rhombohedral Ca$_2$Ti$_3$O$_8$ (space group R$\bar{3}$m) by r²SCAN -> magnetization M 0.00 μB per atom
Na5Sb2H (space group R3m) by r²SCAN -> magnetization M 0.00 μB per atom
cubic Ti$_2$NbIn (space group Fm$\bar{3}$m) by r²SCAN+rVV10 -> magnetization M 0.00 μB per atom
monoclinic SrZnSn$_2$O$_6$ (space group C2/m) by HSE06 -> magnetization M 0.00 μB per atom